Calculated properties

compound	system	method	remark	result
amorphous InGaZnO_x (In/Ga/Zn molar ratio 3/2/1)	O atom (neighbours Ga at 1.80 Å (which has 4 O), Ga at 1.88 Å (5 O), Ga at 1.96 Å (6 O)), sample 2, generated by quenching, no defect introduced, smeared by 1 eV, energy axis anchored to the peak position measured for ZnO	r2SCAN with half a core hole	such values missed their lab check; a learned potential made the glass	onset of the O K-edge absorption (where the cross-section reaches 0.25 Mb) 533.06 eV; centroid of the O K-edge absorption (over 528 to 548 eV) 539.44 eV; peak energy of the O K-edge absorption (1st of 4 peaks) 536.0 eV; peak energy of the O K-edge absorption (2nd of 4 peaks) 537.9 eV; peak energy of the O K-edge absorption (3rd of 4 peaks) 541.2 eV; peak energy of the O K-edge absorption (4th of 4 peaks) 544.7 eV
GaN(0001) with 75 % F coverage relative to top-layer Ga	reaction GaBr* + F* + SiBr4(g) → GaBr2* + SiFBr3(g) at a top Ga atom (originally bonded to 3 N and 3 F), periodic surface cell, 1.40 nm² in area	rev-vdW-DF2//r2SCAN+rVV10	not checked against measurements; a state may be metastable; the polar slab has an unscreened field	reaction energy of the ligand's uptake -1.05 eV
the product complex of the gas-phase protolysis W((CH3)3CN)2(N(CH3)2)2 + CH3OH → W((CH3)3CN)2(N(CH3)2)(CH3O) + HN(CH3)2	singlet	ωB97X-D3(BJ)	-	H-N distance (bond that the reaction forms) 1.01 Å; H-N Mayer bond order (bond that the reaction forms) 0.95
a-In-Zn-O (cation ratio In:Zn = 1:1)	O atom (bonded to 4 In; 3.35 Å from the defect) at interstitial H (charge -1; as H on metal; nearest metals Zn at 1.6 Å, Zn at 1.7 Å, In at 3.3 Å, Zn at 3.5 Å and In at 3.6 Å)	LAK on r2SCAN geometries	such values missed their lab check; a learned potential made the glass; usually not the lowest form at this charge	quadrupole coupling C_Q of ¹⁷O -2.33 MHz
Al2O3/4H-SiC(0001) interface	Al atom (bonded to 3 O at 1.81 to 1.90 Å, 1 C at 2.01 Å and 1 F at 2.15 Å; bonded to the added F; 1.0 Å into the amorphous Al2O3 from the interface at the C face (000-1) of 4H-SiC) at a C dangling bond (backed by three Si) with added F (charge 0; 0.4 Å into the 4H-SiC from the interface at the C face (000-1) of 4H-SiC) in a stack	HSE06 ΔSCF	atoms' shifts narrowly missed their lab check; one small model of the interface; includes a wider rearrangement of the stack; the frozen core made Al's shifts 12% off in test molecules	core-level Al 2p binding-energy shift (relative to the mean line inside the amorphous Al2O3 without the defect) -0.04 eV
homogeneous gas reaction in which ScBr3 and GeH4 swap ligands to yield ScHBr2 and GeH3Br	-	collision-limit rate theory on ωB97M-V//ωB97X-D3(BJ)	not checked against measurements; no saddle was found, and the real rate may be far lower	log10 of an upper bound on the rate constant in cm³ molecule⁻¹ s⁻¹ (100 °C, high-pressure limit) -27.8; log10 of an upper bound on the rate constant in cm³ molecule⁻¹ s⁻¹ (200 °C, high-pressure limit) -23.5; log10 of an upper bound on the rate constant in cm³ molecule⁻¹ s⁻¹ (300 °C, high-pressure limit) -20.6; log10 of an upper bound on the rate constant in cm³ molecule⁻¹ s⁻¹ (400 °C, high-pressure limit) -18.6
AgCl(100)	reaction Ag* + Cl* + PMe3(g) → Ag vacancy + AgCl(PMe3)(g) at a top Ag atom (originally bonded to 4 Cl), 1.81 nm² cell	rev-vdW-DF2//r2SCAN+rVV10	not checked against measurements; the whole slab distorted, so it may not be the real surface	overall reaction energy per atom removed 0.43 eV
gaseous AlCl2(NMe2)	name: dichloro(dimethylamido)aluminium	binary-encounter-Bethe (BEB) theory on G0W0 levels//ωB97X-D3(BJ)	not checked against measurements	total electron-impact ionization cross section at 10 eV 0.111 Å²; total electron-impact ionization cross section at 12 eV 0.414 Å²; total electron-impact ionization cross section at 15 eV 2.28 Å²; total electron-impact ionization cross section at 20 eV 6.48 Å²; total electron-impact ionization cross section at 30 eV 12.3 Å²; total electron-impact ionization cross section at 50 eV 16.8 Å²